Calculations on the (100) Fe3Co2Pt4 surface (C2/m) (d_slab = 7.9 Å) with r²SCAN yield an average DOS within approximately ±0.2 eV of the Fermi level of 0.569 states/eV per atom, a spin polarization near EF of -43.42 % and a largest local spin magnetic moment μ_spin of 3.272 Bohr magnetons.
Calculations on a neutral aluminum antisite on the rhodium site (Al_Rh) in MgIrRhAl (F-43m) (supercell size: 32 atoms) with GGA-PBEsol yield an average DOS within approximately ±0.4 eV of the Fermi level of 0.236 states/eV per atom.
With mBEEF, we obtain for Ca2WO5 (C2) a me* of 3.32 m0.
With r²SCAN, we obtain for LaCe3In2Ge4 (Amm2) (remark: doubtful) a mixing energy relative to La2InGe2 and Ce2InGe2 in the P4/mbm structure of 1.527 meV per atom.